1. a-SiO<sub>2</sub> at a surface coverage of 4.1 OH/nm², reaction O-H* + O-SnMe3* → (O)2SnMe2* + CH4 (later ligand exchange; following O-H* + SnMe4 → O-SnMe3* + CH4; the grafted Sn is bonded to one O of the surface), 1.45 nm² cell: r2SCAN+rVV10 (remark: may be largely strain; one patch of a glass that a learned potential made) post-reaction bond distance R(Sn-O) of the newly formed bond 1.99 Å
2. Si2N2O on Si(001), N vacancy (charge +1; 0.7 Å into the amorphous Si2N2O from the interface; nearest its centre are O at 0.4 Å, Si at 1.6 Å and Si at 2.1 Å) in a stack: PBEsol on HSE06 geometries (remark: atoms' shifts narrowly missed their lab check; one small model of the interface; atoms move off their sites) defect-induced ΔE<sub>B</sub>(N 1s) (initial state, one atom 2.7 Å from the defect center, higher of 2 distinct values there) 0.19 eV, defect-induced Si 2p BE shift in the initial-state approximation (one atom, 3.0 Å from the defect center) 0.04 eV, defect-induced O 1s BE shift in the initial-state approximation (one atom, 3.0 Å from the defect center) 0.18 eV, defect-induced O 1s BE shift in the initial-state approximation (one atom, 3.1 Å from the defect center) 0.35 eV, defect-induced Si 2p BE shift in the initial-state approximation (one atom, 3.2 Å from the defect center) 0.19 eV, defect-induced Si 2p BE shift in the initial-state approximation (one atom, 3.4 Å from the defect center) -0.23 eV
3. amorphous In-Ga oxide (In:Ga = 1:1), O atom (neighbours Ga at 1.84 Å (which has 4 O), Ga at 1.86 Å (4 O), In at 2.16 Å (5 O); 3.61 Å from the defect) at an O vacancy (charge +2; the missing O was bonded to 1 In and 2 Ga; nearest metals Ga at 1.8 Å, In at 1.9 Å, Ga at 2.9 Å, Ga at 3.2 Å and In at 3.7 Å), 1 eV broadening, energy scale calibrated to ZnO's measured peak: r2SCAN with half a core hole (remark: such values missed their lab check; a learned potential made the glass) O K-edge onset energy (σ = 0.25 Mb) 532.54 eV, intensity-weighted mean energy of the O K-edge absorption (528–548 eV) 539.14 eV, energy position of peak 1 of 4 in the O K-edge X-ray absorption near-edge structure 534.6 eV, E<sub>peak</sub> (O K-edge XAS, 2nd of 4 peaks) 536.9 eV, O K-edge absorption peak energy (3rd of 4 peaks) 539.3 eV, position of the 4th of 4 absorption peaks at the O K edge 546.2 eV
4. Al(C2H5)Cl2 + HCl → AlCl3 + C2H6 (gas-phase protonolysis): ωB97X-D3(BJ) length of the new aluminum–chlorine bond in the first reaction product 2.07 Å, Mayer's bond order for the new aluminum-chlorine bond in the first-listed product 1.27, q<sub>Hirshfeld</sub>(Al) in product 1 0.54 e, d(H–C) of the new bond in the second product 1.10 Å, Mayer bond order between the newly bonded H and C atoms in the second product 0.98